{"formula": "PdSnAs (palladium tin arsenide)", "sg": "P2₁/c", "xc": "r2SCAN", "electrons per atom (filled shells, Pd 4d)": 9.2, "band centre from the Fermi level (filled shells, Pd 4d) [eV]": -3.96, "electrons per atom (filled shells, Sn 5s)": 1.5, "band centre from the Fermi level (filled shells, Sn 5s) [eV]": -7.15, "electrons per atom (filled shells, Sn 5p)": 2.3, "band centre from the Fermi level (filled shells, Sn 5p) [eV]": -3.24}
{"formula": "Ba3Mg4Ag2", "sg": "C2/m", "xc": "r2SCAN", "electrons per atom (filled shells, Ba 5p)": 6.0, "band centre from the Fermi level (filled shells, Ba 5p) [eV]": -14.27, "electrons per atom (filled shells, Ag 4d)": 9.9, "band centre from the Fermi level (filled shells, Ag 4d) [eV]": -5.02}
{"formula": "GdTmCl6", "sg": "C2", "xc": "r2SCAN+rVV10", "remark": "4f levels left out", "energy above hull [meV/atom]": 33, "density [g/cm³]": 3.76, "net moment without the 4f moments of Tm [μB per formula unit]": 7}
{"formula": "Ta-Ir compound Ta₃Ir₅", "sg": "Cmmm", "xc": "r2SCAN", "plasma frequency [eV]": 3.87, "rms Fermi velocity [×10⁵ m/s]": 4.13, "resistivity times mean free path [×10⁻¹⁶ Ω m²]": 15.9, "lowest plasma frequency [eV]": 3.81, "highest plasma frequency [eV]": 3.95, "resistivity times mean free path along best axis [×10⁻¹⁶ Ω m²]": 15.3}
{"formula": "Ni2Pt", "sg": "Cmcm", "xc": "r2SCAN", "magnetisation [T]": 0.63, "spin polarisation at Fermi level [%]": -75}
{"formula": "Mn3OF8", "sg": "P-1", "xc": "r2SCAN+U", "net moment [μB/atom]": 0.9}
{"formula": "CsV₃[BP₂O₈(OH)₂]₂·2H₂O", "sg": "C2/m", "xc": "r2SCAN+U", "hole mass (along c) [m_e]": 3.2}
{"formula": "Zr-Rh-Pt-Zn compound Zr₃RhPt₂Zn₃", "sg": "P6̄2m", "xc": "r2SCAN", "wavelength (dip in reflectance) [nm]": 740, "reflectance (dip in reflectance) [%]": 43}
{"formula": "Gd-Ru compound Gd₅Ru₂", "sg": "C2/c", "xc": "r2SCAN", "states at the Fermi level per eV per atom of its element (Gd 5d)": 0.71, "states at the Fermi level per eV per atom of its element (Gd 4f)": 0.019, "states at the Fermi level per eV per atom of its element (Ru 4d)": 0.36}
{"formula": "Nd3FeO6", "sg": "Cmc21", "xc": "r2SCAN+U", "electron density of states mass [m_e]": 5.3, "effective density of conduction states at 300 K [per cm³]": 3e+20, "distance to the next conduction band of its spin [eV]": 0.00, "distance to the conduction bottom of the other spin [eV]": 1.22, "hole mass [m_e]": 8.9, "hole density of states mass [m_e]": 7.1}
{"formula": "SrCdGa4O8", "sg": "Imm2", "xc": "r2SCAN + spin-orbit coupling", "valence spin splitting [meV]": 0.00, "conduction spin splitting [meV]": 0.00}
{"formula": "Mn₃(PO₄)₂", "sg": "P2₁/c", "xc": "r2SCAN+U", "other spins edge below the valence band top [eV]": 0.28, "other spins edge above the conduction band bottom [eV]": 0.31}
{"formula": "ScHf3Mn8", "sg": "Cm", "xc": "r2SCAN", "remark": "metallic, and in good metals electrons carry most of the heat", "bulk over shear modulus": 0.98, "longitudinal sound speed [km/s]": 4.60, "transverse sound speed [km/s]": 3.03, "mean sound speed [km/s]": 3.32, "Debye temperature [K]": 391, "minimum lattice thermal conductivity [W/(m K)]": 0.93}
{"formula": "GdInTe₂ (gadolinium indium telluride)", "sg": "R3̄m", "xc": "r2SCAN+rVV10", "mean Bader basin volume (Gd) [Å³]": 19.1, "mean Bader basin volume (In) [Å³]": 29.6, "mean Bader basin volume (Te) [Å³]": 43.1}
{"formula": "La4Zn7Ge6", "sg": "C2/m", "xc": "r2SCAN", "mean Bader basin volume (La) [Å³]": 22.6, "mean Bader basin volume (Zn) [Å³]": 16.9, "mean Bader basin volume (Ge) [Å³]": 24.6}
{"formula": "Pd₃Te₄ (palladium telluride)", "sg": "Fd3̄m", "xc": "r2SCAN+rVV10", "energy of formation [eV/atom]": -0.3}